Sn₆Ge₅Si (P3m1, no. 156) / DFT-PBEsol / DOS near E_F (about ±0.4 eV) 0.203 states/eV per atom
TaNb₂Ir (P4₂/mmc, no. 131), neutral N at an interstitial site, simulation box of 32 atoms / GAM / DOS near E_F (about ±0.4 eV) 0.687 states/eV per atom
NbWS₄ (P1, no. 1), neutral H at an interstitial site, simulation box of 36 atoms / rVV10 / DOS near E_F (about ±0.4 eV) 0.418 states/eV per atom
Zr2Ti5N7 (I4/mmm), W substituting for Ti (site 3 of 3), 20% W / HISS / DOS near E_F (about ±0.4 eV) 0.344 states/eV per atom
Sr₅Pd₂Sn (Fmmm, no. 69) / DFT (r2SCAN) / DOS near E_F (about ±0.4 eV) 0.563 states/eV per atom
Ti₆CN (P-31c, no. 163), neutral interstitial N, simulation box of 48 atoms / DFT (r2SCAN) / DOS near E_F (about ±0.4 eV) 0.812 states/eV per atom
ZrNb₂Si₂C₅ (P3m1, no. 156), Ge incorporated on the C sublattice (next to 3 Nb and 1 Si), 1-in-20 replacement / DFT (r2SCAN) / DOS near E_F (about ±0.4 eV) 0.253 states/eV per atom
SrBi₂S₆ (P-31m, no. 162) / DFT-PBEsol / DOS near E_F (about ±0.4 eV) 0.637 states/eV per atom
hcp Fe, substitutional Pt impurity, 1-in-36 replacement / DFT (r2SCAN) / DOS near E_F (about ±0.4 eV) 0.924 states/eV per atom / DOS spin polarization near E_F -71.06 % / total magnetization of the cell 96.57 μB / largest atomic spin magnetic moment 2.906 μB
Ba₂Au₄Ga₃Sb (P-4m2, no. 115), As incorporated on the Sb sublattice, 1-in-4 replacement / DFT (r2SCAN) / DOS near E_F (about ±0.4 eV) 0.468 states/eV per atom
Co₃Si (P6₃/mmc, no. 194), W incorporated on the Co sublattice, 1-in-18 replacement / HISS / DOS near E_F (about ±0.4 eV) 0.327 states/eV per atom
Ca₂Mg₃Ga (R-3m, no. 166), Si incorporated on the Ga sublattice, 25% Si-doped / DFT (r2SCAN) / DOS near E_F (about ±0.4 eV) 0.566 states/eV per atom
RhNi₄CuAl₆ (Amm2, no. 38), neutral H at an interstitial site, simulation box of 24 atoms / hybrid DFT (HSE06) / DOS near E_F (about ±0.4 eV) 0.258 states/eV per atom
Cu6InGa (P-6m2), neutral Cu vacancy (site 2 of 2), 24-atom cell / r²SCAN+SOC / DOS near E_F (about ±0.4 eV) 0.313 states/eV per atom
Pt₂Zn₃Sn₂ (P6₃/mmc, no. 194), neutral Pt vacancy (11-fold site), simulation box of 42 atoms / DFT-PBEsol / DOS near E_F (about ±0.4 eV) 0.282 states/eV per atom
Ru₂NiAl₂ (I4mm, no. 107), neutral Ni-on-Al antisite (14-fold site), simulation box of 25 atoms / HSEsol / DOS near E_F (about ±0.4 eV) 0.685 states/eV per atom